Q: What does r²SCAN give for the lithium molybdenum oxide Li<sub>4</sub>MoO<sub>5</sub> in P-1, no. 2?
A: The energy required to liberate one O<sub>2</sub> molecule is 7.14 eV per molecule and the weight fraction released as O<sub>2</sub> in the first step is 7.9 %.

Q: What does r²SCAN give for the barium silver oxide BaAgO<sub>2</sub> in Cmcm, no. 63 (remark: the crystal is unstable)?
A: The energy required to liberate one O<sub>2</sub> molecule is 0.54 eV per molecule.

Task: estimate the r²SCAN result for the radium iron oxide Ra<sub>3</sub>FeO<sub>5</sub> in I422, no. 97.
Answer: energy required to liberate one O<sub>2</sub> molecule 5.53 eV per molecule and weight fraction released as O<sub>2</sub> in the first step 1.0 %

Task: estimate the r²SCAN result for the thallium oxide Tl<sub>2</sub>O<sub>3</sub> in R-3c, no. 167 (remark: the crystal is unstable).
Answer: energy required to liberate one O<sub>2</sub> molecule 1.67 eV per molecule